At the r2SCAN+rVV10 level, MgGa2SnN4 (Pmn21, no. 31) (remark: the crystal is unstable) shows a −ΔE for reaction with Mg(s) of 1.36 eV per Mg atom.
At the r2SCAN+rVV10 level, β-Mn-type Mo3Al2C(100) covered by cubic NbC(100) shows a work of separation per unit area of 3.48 J/m2, a closest atomic contact across the interface of 1.43 Å and a work function difference (NbC minus Mo3Al2C) of -0.583 eV.